When MoReS2Se2 in P21/m is calculated with PET-OMat-S (machine-learned potential) (remark: doubtful: it includes the strain energy of another functional's geometry), the formation energy from the elements is -0.50 eV/atom.
When Lu1 O7 Sc1 Si2 in C2, No. 5 is calculated with DFT-PBEsol, the formation energy from the elements is -3.26 eV/atom.
When Ge1 Hf1 O8 Sn2 in Imm2, No. 44 is calculated with DFT-r2SCAN (remark: doubtful: it includes the strain energy of another functional's geometry), the formation energy from the elements is -2.35 eV/atom.
When Al6 As1 P2 Sb3 in P31m, No. 157 is calculated with DFT-PBE, the formation energy from the elements is -0.31 eV/atom.